Computed values

r²SCAN predicts that C in Fd-3m (in compression along [110], other stresses relaxed) has a true compressive stress at 22.8% compression of 489.6 GPa, a true compressive stress at 24% compression of 478.4 GPa, a true compressive stress at 24.5% compression of 472.9 GPa, a true compressive stress at 25% compression of 436.8 GPa and a true compressive stress at 26% compression of 274.4 GPa.